First-principles data

Compound & Symmetry & Case & expt. & Theory & Remark & Result \\
\hline
tetragonal NiFe & No. 129 & - & Fe0.5Ni0.5 (alloy, Fm-3m): ordered moment 2.54 μB (single crystal, for Fe, 300 K, disordered, neutron scattering) & LDA & - & DOS within ~0.2 eV of EF 1.111 states/eV per atom; ⟨vF⟩ 2.654 10⁵ m/s; spin polarisation near the Fermi level -0.47 %; largest local magnetic moment (spin contribution) 2.277 Bohr magnetons \\
tetragonal Hf5Te4 & No. 87 & (1 1 0) slab, 15.0 Å film & - & rev-vdW-DF2 & - & DOS within ~0.2 eV of EF 0.542 states/eV per atom \\
tetragonal Y3Ge2 & No. 127 & (1 0 0) slab, 7.5 Å film & - & HSE06 & - & DOS within ~0.2 eV of EF 1.097 states/eV per atom \\
BaPdP & I41md & - & - & WC & - & DOS within ~0.2 eV of EF 0.601 states/eV per atom \\
Mo2AsS2 & P21/m & (010) surface, 9.5 Å film & - & r²SCAN+SOC & - & DOS within ~0.2 eV of EF 0.356 states/eV per atom \\
cubic MnCu2Ga & No. 225 & (1 1 0) slab, 4.1 Å film & - & PBEsol & - & DOS within ~0.2 eV of EF 0.529 states/eV per atom; largest local magnetic moment (spin contribution) 3.799 Bohr magnetons \\
trigonal V3WAl2C2 & No. 156 & (11-20) slab, 4.4 Å film & - & HSE06 & - & DOS within ~0.2 eV of EF 0.223 states/eV per atom \\
Ta2Co3Si & P63/mmc & (10-10) surface, 4.2 Å film & - & PBEsol & - & DOS within ~0.2 eV of EF 1.450 states/eV per atom \\
MnAu2Ag & I-4m2 & (100) surface, 4.0 Å film & - & LDA & doubtful & DOS within ~0.2 eV of EF 0.503 states/eV per atom; spin polarisation near the Fermi level -41.53 % \\
Pd4Au & Immm & (001) surface, 20.8 Å film & - & PBEsol & - & DOS within ~0.2 eV of EF 1.868 states/eV per atom \\
hexagonal Ta4GaGeC2 & No. 187 & (11-20) slab, 6.3 Å film & - & PBEsol & - & DOS within ~0.2 eV of EF 0.574 states/eV per atom \\
tetragonal CaMg2Cu2 & No. 139 & - & - & OFR2 & - & DOS within ~0.2 eV of EF 0.469 states/eV per atom \\
hexagonal Nb4B2SnGe & No. 187 & - & - & PBEsol & - & DOS within ~0.2 eV of EF 0.519 states/eV per atom \\
tetragonal HfVGe & No. 129 & (1 0 0) slab, 3.7 Å film & - & r²SCAN+SOC & - & DOS within ~0.2 eV of EF 1.070 states/eV per atom \\
hexagonal MgScGa & No. 194 & (10-10) slab, 8.2 Å film & - & HSE12s & - & DOS within ~0.2 eV of EF 0.829 states/eV per atom \\
tetragonal ScMn2Al5 & No. 139 & (1 0 0) slab, 9.8 Å film & - & r2SCAN & - & DOS within ~0.2 eV of EF 0.477 states/eV per atom; spin polarisation near the Fermi level -15.00 %; largest local magnetic moment (spin contribution) 3.948 Bohr magnetons \\